First-principles data

## quartz (SiO2) (P3221, trigonal), Cu in an interstitial position complexed with a C atom occupying an O lattice site (Cu_i–C_O), charge +1, spin 1, about C1 symmetry, nucleus: O with 2 Si at 1.64 to 1.68 Å and 1 Cu at 2.05 Å, 2.6 Å from the atom with the most spin
DFT-HSE06 results
remark: the ground state is unsure
Fermi contact hyperfine coupling a_iso of ¹⁷O: -24.3 MHz
¹⁷O anisotropic HFCC A_aniso (A∥ = A_iso + 2A_aniso): -6.11 MHz
spin-up minus spin-down electron count in the atom's Voronoi cell: 0.073 electrons
spin-up minus spin-down s occupation in the atom's PAW sphere: 0.006 electrons
spin-up minus spin-down p occupation in the atom's PAW sphere: 0.060 electrons

## amorphous In-Ga-Zn oxide (In:Ga:Zn = 2:1:3), In atom (with a share of the trapped electrons; neighbours O at 2.02, 2.23, 2.50 and 2.57 Å; H at 2.39 Å; nearest metal Zn at 2.46 Å; 1.86 Å from the defect) at an O vacancy holding one H (charge -1; as H on metal; the missing O was bonded to 1 In, 1 Ga and 2 Zn; nearest metals In at 1.9 Å, Ga at 1.9 Å, Zn at 2.4 Å, Zn at 2.4 Å and Zn at 3.4 Å)
DFT-r2SCAN results
remark: a learned potential made the glass; it may ionize in a larger cell; metals trap two of the electrons, and in HSE06 such forms are almost never as stable as charge +1
Δns in the atomic sphere relative to the same atom without the defect: 0.23

## clean (111) facet of Cu, reaction HfCp(NMe2)3 → Hf(C5H5)(NMe2)2* + NMe2* (HfCp(NMe2)3 = (cyclopentadienyl)tris(dimethylamido)hafnium) at a full inhibitor layer of trichloro(propyl)silane (bound by Si(nPr)Cl3 → SiC3H7Cl2* + Cl*; 2.0 per nm²), surface cell area 1.48 nm²
r2SCAN+rVV10 results
remark: an unconfirmed saddle; the inhibitors move aside, over an unknown barrier
Bader charge on the reacting Cu atom in the transition state: 0.24 e
Bader charge on the reacting Hf atom in the transition state: 2.31 e
Bader charge on the reacting N atom in the transition state: -1.10 e

## beta-Ga2O3, Ga self-interstitial (Ga_i), M_tot = 1 μ_B at q = +2, M_tot = 0 μ_B at q = +1
DFT-r2SCAN results
remark: one charge is never the lowest (negative U)
configuration coordinate displacement ΔQ for the +2/+1 transition: 2.56 amu^½ Å
maximum displacement of any atom between the q = +2 and q = +1 geometries: 0.22 Å

## NiAl (Pm-3m, cubic), V_Al–C complex, C with 5 Ni and 1 Al neighbors, host Ni shifted off the regular lattice positions
DFT-r2SCAN results
remark: rough, from a coarse k-mesh
defect relaxation volume: 1.4 Å^3

## wurtzite Al0.75Sc0.25N with substitutional Be on 18.8% of cations, charge-compensated by N vacancies on 6.25% of the N sublattice, stress-free, single Al27Sc12Be9N45 special quasirandom structure, collective polarization reversal through the hexagonal-BN-like intermediate
DFT-r2SCAN results
remark: the same calculation in r2SCAN+rVV10 missed its lab check; real films switch at far lower fields
forward intrinsic coercive field (maximum-slope estimate from the switching path): 14.5 MV/cm
intrinsic Ec from the steepest slope of the path (backward): 15.6 MV/cm

## gaseous AcOnBu, name: butyl acetate
binary-encounter-Bethe (BEB) theory on Hartree-Fock orbitals with an ωB97M-V threshold results
remark: not checked against measurements
12 eV total electron ionisation (EI) cross-section: 0.143 Å²
15 eV total electron ionisation (EI) cross-section: 1.07 Å²
20 eV total electron ionisation (EI) cross-section: 4.34 Å²
30 eV total electron ionisation (EI) cross-section: 10.0 Å²
50 eV total electron ionisation (EI) cross-section: 15.3 Å²
70 eV total electron ionisation (EI) cross-section: 16.9 Å²

## reduced-density amorphous InGaZnO4 (ρ = 4.75 g cm⁻³), Zn atom (neighbours O at 1.91, 1.92 and 1.95 Å; H at 1.77 Å; nearest metal Zn at 2.90 Å; 1.69 Å from the defect) at an O vacancy holding one H (charge -1; as H on metal; the missing O was bonded to 1 In and 3 Zn; nearest metals Zn at 1.7 Å, In at 2.0 Å, Zn at 2.3 Å, Zn at 3.1 Å and Zn at 3.2 Å)
HSE06 on r2SCAN geometries results
remark: such values missed their lab check; a learned potential made the glass; it may ionize in a larger cell; metals trap two of the electrons, and in HSE06 such forms are almost never as stable as charge +1
⁶⁷Zn C_Q: 22.2 MHz
asymmetry parameter of the nuclear quadrupole interaction: 0.36

## shorted capacitor of monoclinic (P21/c) Hf0.5Zr0.5O2 (001) between Si-ended CoSi2(001) electrodes, 8 cation planes thick, ordered alloy, clamped to the polar phase's lattice, twofold axis a along the polar phase's long axis, fluorite-type CoSi2 strained to fit the film, abrupt single-domain model
PBEsol with a finer k-mesh on r2SCAN+rVV10 geometries results
remark: not checked against measurements; the electrode is strained by up to 5.1%
E − E_polar for the same capacitor stack: -31 meV per formula unit

## gas-phase dissociation InMe2(OH2)⁻ (in loosely held pieces) → InMe(OH2)⁻ (as loosely held pieces) + CH3
ωB97M-V//ωB97X-D3(BJ) results
remark: not checked against measurements
fragmentation energy at 0 K: 2.33 eV

## clean (110) facet of Mo, inhibitor layer of chlorotrimethylsilane (bound by SiMe3Cl → SiC3H9* + Cl*), surface cell area 1.54 nm²
optB88-vdW//r2SCAN+rVV10 results
remark: r2SCAN+rVV10 missed its lab check on layers' densities and losses; its electronic state is in doubt
differential reaction energy per molecule between coverages of 0 and 0.7 nm⁻²: -2.23 eV
differential reaction energy per molecule between coverages of 0.7 and 1.3 nm⁻²: -2.46 eV
differential reaction energy per molecule between coverages of 1.3 and 2 nm⁻²: -2.23 eV
differential reaction energy per molecule between coverages of 2 and 2.6 nm⁻²: -1.03 eV

## ferroelectric orthorhombic HfO2, As in an interstitial position (As_i)
G₀W₀@r2SCAN + r2SCAN relaxation energies results
remark: a lower state may be missing; not converged with the cell's size; an unsure finite-size correction; the host's gap may be too narrow; not checked against measurements
ε(+5/+3) − Ev: 1.89 eV

## bare Ru(0001), reaction HfCp(NMe2)3 → Hf(C5H5)(NMe2)2* + NMe2* (HfCp(NMe2)3 = (cyclopentadienyl)tris(dimethylamido)hafnium) at a full inhibitor layer of acetylacetone (enol) (bound by Hacac → C5H7O2* + ½ H2; 2.5 per nm²), less one molecule per cell,, 1.57 nm² cell
r2SCAN+rVV10 results
remark: not checked against measurements; from a constrained structure, not a true saddle
transition-state energy relative to the separated reactants: 0.51 eV
activation energy Ea referenced to the adsorbed state: 1.72 eV
transition-state destabilization by the inhibitor (positive if raised), inhibited minus uninhibited surface at their respective best sites: 3.00 eV

## •C≡Si_3 centre near the polar-face 4H-SiC/SiO2 interface, 0.8 Å into the 4H-SiC from interface 2, the C face, (000-1), of 4H-SiC against SiO2, total charge 0, reaction: among the atoms of C• + HCl, a step that breaks Cl-H and forms Si-Cl and O-H
LC-ωPBE results
remark: one path at one site in one model; not checked against measurements
IS energy referenced to the separated reactants, neutral dangling bond and gas-phase HCl: 0.34 eV
final-state energy, EFS, with the bare neutral dangling bond and HCl in the gas phase as the energy zero: 1.63 eV
ΔE_rxn (separated reactants → separated products): 2.83 eV

## Sn substituting for Ru at the Σ3 (112)[1-10] symmetric tilt grain boundary in RuAl with the CsCl structure, area per solute atom of 0.87 nm²
RPBE results
remark: not checked against measurements
min E_seg vs. substitutional solute in bulk RuAl (E_seg < 0: segregation favored): -0.62 eV

## gas-phase oxidative addition Ru(cymene) + NH3 → RuH(cymene)(NH2), cymene: p-cymene
PBE0-D3(BJ)//ωB97X-D3(BJ) (ωB97X-V for some structures) results
remark: the same calculation in ωB97M-V missed its lab check on transition metals' reaction enthalpies
H(products) − H(reactants) at 298 K: -169.6 kJ mol⁻¹

## surface-bound Si(CH3)(N(C(CH3)(NCH3))(CH3)) on a (0001)-oriented cobalt substrate
rev-vdW-DF2 results
remark: this method missed its lab check
formation energy w.r.t. CH4(g) + NH3(g) + SiH4(g) + H2(g): 2.35 eV

## Cl substituting for Si at the coincidence interface of B20 CoSi(001) with bcc Ta(110), most stable site, one solute atom per 1.15 nm², matched at 6:15 surface cells, rotated by 1°, Ta strained by 2.7% and -3.2%
DFT-r2SCAN results
remark: an idealized interface, with no sites tried inside the Ta; the host has moments that may be an artifact; the interface was relaxed in a higher electronic state
minimum Cl-Co distance from the solute: 2.27 Å
minimum Cl-Ta distance from the solute: 2.41 Å
minimum Cl-Si distance from the solute: 2.92 Å
Bader partial charge of the Cl impurity atom: -0.78 e
V_Voronoi of the Cl solute: 14.4 Å^3

## AlH(CH3)2Cl(ads) → AlH(CH3)2(ads) + Cl(ads) on Al3Sc(111) with mixed Al/Sc termination
r2SCAN+rVV10//rev-vdW-DF2 results
remark: this method puts whole depositions too far uphill
reaction energy for separately adsorbed reactants and products: -0.14 eV

## a parallel bilayer of GaSe-type AlS on H-MoTe2 in AbA CaaC stacking, sites lettered from the bottom, anions in capitals, strained to a common lattice
rev-vdW-DF2 results
remark: not checked against measurements; sensitive to the choice of valence shells
energy relative to AbA BccB stacking: 9.79 meV per unit cell
d_int (distance between the layers' facing atomic planes): 3.385 Å

## diffusion of the Si self-interstitial along the Σ9 (221)[1-10] symmetric tilt grain boundary in fluorite CoSi2
RPBE results
remark: not checked against measurements
migration barrier along [1-10]: 0.60 eV

## Si0.5Ge0.5(100)-(2×1), with one Cl on each dimer atom, etch step (*Si)SiCl3 + HCl(g) → *SiH + SiCl4(g) (HCl breaking the last Si-Si back bond; once the site has reacted with 2 HCl), 1.22 nm² supercell
RPBE//r2SCAN+rVV10 results
remark: r2SCAN+rVV10 missed its lab check on barriers; a higher saddle may lie on the way; a lower path may exist; includes the strain of a crowded layer; one random arrangement of the alloy
activation energy Ea, referenced to the adsorbed state: 2.22 eV
transition-state energy relative to the separated reactants: 2.30 eV
reverse barrier from the adsorbed products: 4.71 eV
Ea,overall (largest rise from any state to a later one, incl. desorption): 2.30 eV

## Ni at the Σ11 (113) symmetric tilt boundary about [1-10] in fcc Rh, dopant on Rh site, 1.19 dopant atoms/nm²
DFT-PBEsol results
remark: the functionals differ on the solute's moment
magnetic moment of the Ni solute: 0.00 μB

## amorphous InGaZnO_x (In/Ga/Zn molar ratio 2/2/1), O atom (bonded to 2 In and 1 Ga; 2.97 Å from the defect) (the lower in shift of 2 such) at interstitial H (charge -1; as H on metal; nearest metals In at 1.9 Å, In at 2.0 Å, In at 2.8 Å, In at 3.1 Å and In at 3.4 Å)
DFT-r2SCAN results
remark: not checked against measurements; a learned potential made the glass; usually not the lowest form at this charge; without the cell's charged background, about 0.2 eV higher per unit of positive charge; with the core hole its sign may differ
initial-state O 1s binding energy relative to the average for oxygen in the defect-free film: -0.49 eV
defect-induced initial-state shift in the O 1s binding energy of the same atom: 0.29 eV